{"compound": "α-AlF3(11-20)", "system": "reaction Al* + 3 F* + 3 Hhfac(g) → Al vacancy + Al(hfac)3(g) + 3 HF(g) at a top Al atom (originally bonded to 5 F), 1.39 nm² cell", "method": "rev-vdW-DF2//r²SCAN+rVV10", "remark": "r2SCAN+rVV10 missed its lab check on which materials etch", "overall reaction energy per atom removed [eV]": 2.30}
{"compound": "fluorine-passivated α-Al2O3(0001) with 15.3 fluorine atoms per nm²", "system": "reaction Al* + 3 F* + HBr(g) → Al vacancy + AlF2Br(g) + HF(g) at a top Al atom (originally bonded to 3 O and 3 F), 1.37 nm² slab cell", "method": "ωB97M-V//r²SCAN+rVV10", "remark": "r2SCAN+rVV10 missed its lab check on which materials etch", "overall reaction energy per atom removed [eV]": 4.88}